First-principles data

F-terminated α-quartz SiO2(0001) (9.7 F/nm²), etch step (*O)SiF3 + H(g) → *O• + SiHF3(g) (H• breaking the last Si-O back bond, from the Si side; once the site has reacted with 1 HF), 1.44 nm² supercell; r2SCAN+rVV10; Δμ_z per cell (TS − initial surface, z pointing out of the surface) 0.00 e Å; dipole moment change Δμ_z per cell (z pointing out of the surface, after minus before the step, any volatile product removed) 0.04 e Å
Si(100)-(2×1), with one H on each dimer atom, etch step I2(g) → I (held as an anion, near the surface but with no covalent bond to it) + I (on a further Si), with the surface's Si-Si parted, and Si-H formed (the first reaction of I2 near the Si-Si back bond of (*Si)SiI3; once the site has reacted with 2 HI), 1.18 nm² cell; r2SCAN+rVV10 (remark: the saddle covers only part of the step); Δμ_z per cell (TS − initial surface, z pointing out of the surface) -0.76 e Å
clean (110) surface of InP, reaction Si2H6(g) → SiH3* + SiH3* (dissociative adsorption; SiH3 goes to the In atom and SiH3 to the P atom) at two top atoms that face each other across a trough (bare In and bare P), 1.47 nm² surface cell; r2SCAN+rVV10; change in the supercell dipole moment along the outward surface normal from the pre-reaction surface to the TS -0.03 e Å; Hirshfeld partial charge of the reacting In at the TS 0.25 e; Hirshfeld partial charge of the reacting P at the TS -0.21 e; Δμ⊥ of the cell (outward), products adsorbed relative to the surface before the step -0.07 e Å
F-terminated Ge(110) (one F per surface Ge atom), etch step (*Ge)(*GeF)GeF2 + HCl(g) → (*Ge)GeClF2 + *GeHF (HCl breaking the Ge-Ge chain bond; once the site has reacted with 1 F2), 1.36 nm² supercell; r2SCAN+rVV10; Δμ_z per cell (TS − initial surface, z pointing out of the surface) 0.48 e Å; Hirshfeld charge of the reacting Cl in the TS 0.11 e; Hirshfeld charge of the reacting H in the TS 0.07 e; shift in the cell's outward dipole moment in the adsorbed-product state, referenced to the surface before the step 0.21 e Å